First-principles data

ordered Ti3Ta0.5Nb0.5Si4 in No. 65 by GGA-PBEsol -> mean separation ⟨d⟩ between niobium and its 12 closest neighbors 2.765 Å